First-principles data

Pd$_2$InSn (space group #225); DFT-r2SCAN; calculated electronic band gap 0.00 eV
CaTeO$_3$ (space group #62); DFT-r2SCAN; ΔH$_f$ -2.10 eV atom⁻¹ [measured: CaTeO3 (phase not stated): formation enthalpy -1123 kJ/mol]
Ce(HPO$_3$)$_2$ (space group #164); r²SCAN+rVV10; ρ$_{calc}$ 3.36 g/cc; energy relative to competing phases 120 meV/atom; cohesive energy 5.29 eV atom⁻¹
BaCeNi$_2$P$_2$ (space group #164); DFT-PBEsol; ρ(300 K) 52.1 μΩ-cm